DFT results

formula & space group & case & functional & remark & result \\
\hline
hexagonal Ir3 La1 Pt2 & P6/mmm & Ba_{La} defect, 1/6 substitution & BEEF-vdW & - & near-Fermi-level density of states (DOS, window half-width ≈ 0.4 eV) 0.882 states/eV per atom \\
BaAu & Pnma & Cu substituting for Au, 1 in 16 & HSE06 & - & substitutional energy 1.29 eV \\
LaY3Pd12 & P4/mmm & neutral Pd vacancy (site 3 of 5), 32-atom cell & r2SCAN & - & near-Fermi-level density of states (DOS, window half-width ≈ 0.4 eV) 0.370 states/eV per atom \\
tetragonal Ge3 Nb4 Ti1 & I4/mcm & (101) surface, film thickness 6.7 Å & PBEsol & - & work function 3.99 eV \\
orthorhombic Ru5 V7 & Cmmm & (010) surface, film thickness 6.3 Å & r2SCAN & - & specific surface energy 2.66 J/m2 \\
triclinic Hf3 O1 Zr1 & P1 & C_{O} defect (next to 5 Hf and 1 Zr), 1/6 substitution & MACE-MPA-0 (machine-learned potential) & - & substitutional energy 3.96 eV \\
orthorhombic Ni1 Sn2 & Pnma & (010) surface, film thickness 4.0 Å & LDA & doubtful & near-Fermi-level density of states (DOS, window half-width ≈ 0.2 eV) 0.776 states/eV per atom \\
δ-Pd2Al3 & P-3m1 & Zn substituting for Pd, 1 in 18 & r2SCAN & - & substitutional energy 1.82 eV \\